Simulation summary

According to r²SCAN with semicore states, an In atom (bonded to 5 O at 2.08 to 2.25 Å) in low-density non-crystalline InGaZnO₄ (mass density 4.75 g/cm³) (defect-free, quenched sample 7) (remark: such values missed their lab check, which had only other elements; a learned potential made the glass) has a quadrupole coupling C_Q of ¹¹⁵In of 246 MHz.